Computed values

In the lab, CuAlO2 (R-3m) shows a = 2.857, c = 16.939 Å (delafossite) and a density of 5.104 g/cm³ (rhombohedral, X-ray). According to PBEsol, delafossite copper aluminum oxide (No. 166) has a lattice constant a of 2.851 Å, a lattice constant c of 16.93 Å, a density of 5.124 g/cm³, a mean distance to the nearest neighbour of 1.869 Å and a mean distance from Al to its 6 nearest neighbours of 1.908 Å.